DFT results

Ni3Sc2Si (#194), (10-12) facet by RPBE (remark: on (10−12), next to Ni and Sc) -> RPBE energy barrier for dissociative chemisorption of N2(g) 0.60 eV, dissociation barrier of adsorbed N2 (RPBE) 1.11 eV, N2 dissociation TS energy (RPBE) 0.60 eV, RPBE energy of N2 fragments coadsorbed on neighboring sites -0.18 eV
GaNiLa (#62), (101) facet by RPBE (remark: on (101), next to Ga, La and Ni) -> RPBE energy barrier for dissociative chemisorption of N2(g) 0.42 eV, dissociation barrier of adsorbed N2 (RPBE) 0.85 eV, N2 dissociation TS energy (RPBE) 0.42 eV, RPBE energy of N2 fragments coadsorbed on neighboring sites -1.14 eV
Mn2Fe7Si3 (P-1), (010) surface by RPBE (remark: on the MnFe side of (010), next to Mn) -> RPBE energy barrier for dissociative chemisorption of N2(g) 0.24 eV
Zn3Ni2Zr (#44), (101) facet by RPBE (remark: on the Ni2Zn side of (101), next to Ni and Zr) -> RPBE energy barrier for dissociative chemisorption of N2(g) 1.23 eV, N2 dissociation TS energy (RPBE) 1.23 eV
LiPr2Ni2 (P4/mbm), (110) surface by RPBE (remark: on (110), with the saddle 0.17 eV below the gas) -> RPBE energy barrier for dissociative chemisorption of N2(g) 0.00 eV
GaNi3Zr2 (#194), (10-12) facet by RPBE (remark: on (10−12), next to Ni and Zr) -> RPBE energy barrier for dissociative chemisorption of N2(g) 0.13 eV, dissociation barrier of adsorbed N2 (RPBE) 0.81 eV, N2 dissociation TS energy (RPBE) 0.13 eV, RPBE energy of N2 fragments coadsorbed on neighboring sites -1.08 eV
LaNiZn (Pnma), (210) surface by RPBE (remark: on (210), next to La, Ni and Zn) -> RPBE energy barrier for dissociative chemisorption of N2(g) 0.59 eV, dissociation barrier of adsorbed N2 (RPBE) 0.82 eV, N2 dissociation TS energy (RPBE) 0.59 eV, RPBE energy of N2 fragments coadsorbed on neighboring sites -0.69 eV
In3La7O2 (#65), (010) facet by RPBE (remark: on (010), next to La) -> RPBE energy barrier for dissociative chemisorption of N2(g) 0.49 eV, dissociation barrier of adsorbed N2 (RPBE) 0.52 eV